DFT results

glassy Sn0.8Ge0.2Ox was studied in r2SCAN+rVV10 (remark: a learned potential made the glass), where its Cahill-Pohl minimum thermal conductivity at 300 K equals 0.95 W/(m K), its Cahill-Pohl minimum thermal conductivity at high temperature equals 1.1 W/(m K), its longitudinal speed of sound equals 5.12 km/s and its transverse speed of sound equals 2.63 km/s.
Within r2SCAN+rVV10, glassy Si-C (15 at.% C, balance Si, 2.364 g/cc) (remark: a learned potential made the glass) is found to have a Cahill-Pohl minimum thermal conductivity at 300 K of 1.1 W/(m K), a Cahill-Pohl minimum thermal conductivity at high temperature of 1.4 W/(m K), a longitudinal speed of sound of 7.89 km/s and a transverse speed of sound of 4.75 km/s.
glassy silicon lanthanum aluminum oxynitride (La/(Si+La+Al) = 0.24, Al/(Si+La+Al) = 0.16, N/(N+O) = 0.59) was studied in r2SCAN+rVV10 (remark: a learned potential made the glass), where its Cahill-Pohl minimum thermal conductivity at 300 K equals 1.2 W/(m K), its Cahill-Pohl minimum thermal conductivity at high temperature equals 1.4 W/(m K), its longitudinal speed of sound equals 6.74 km/s and its transverse speed of sound equals 3.69 km/s.
glassy Zr0.5Ti0.3La0.2O1.9 was studied in r2SCAN+rVV10 (remark: a learned potential made the glass), where its Cahill-Pohl minimum thermal conductivity at 300 K equals 1.0 W/(m K), its Cahill-Pohl minimum thermal conductivity at high temperature equals 1.2 W/(m K), its longitudinal speed of sound equals 5.67 km/s and its transverse speed of sound equals 2.82 km/s.
amorphous Zn55Sn21Ga13Al11 oxide was studied in r2SCAN+rVV10 (remark: a learned potential made the glass), where its Cahill-Pohl minimum thermal conductivity at 300 K equals 0.99 W/(m K), its Cahill-Pohl minimum thermal conductivity at high temperature equals 1.1 W/(m K), its longitudinal speed of sound equals 5.17 km/s and its transverse speed of sound equals 2.67 km/s.
glassy Zr0.51Bi0.3Ti0.19O1.85 was studied in r2SCAN+rVV10 (remark: a learned potential made the glass), where its Cahill-Pohl minimum thermal conductivity at 300 K equals 0.84 W/(m K), its Cahill-Pohl minimum thermal conductivity at high temperature equals 0.93 W/(m K), its longitudinal speed of sound equals 4.68 km/s and its transverse speed of sound equals 2.42 km/s.
glassy aluminum hafnium oxynitride (Hf/(Al+Hf) = 0.44, N/(N+O) = 0.45) was studied in r2SCAN+rVV10 (remark: a learned potential made the glass), where its Cahill-Pohl minimum thermal conductivity at 300 K equals 1.1 W/(m K), its Cahill-Pohl minimum thermal conductivity at high temperature equals 1.3 W/(m K), its longitudinal speed of sound equals 5.96 km/s and its transverse speed of sound equals 3.17 km/s.
Within r2SCAN+rVV10, amorphous Hf55Ta27Si18 oxide (remark: a learned potential made the glass) is found to have a Cahill-Pohl minimum thermal conductivity at 300 K of 0.83 W/(m K), a Cahill-Pohl minimum thermal conductivity at high temperature of 0.91 W/(m K), a longitudinal speed of sound of 4.33 km/s and a transverse speed of sound of 2.35 km/s.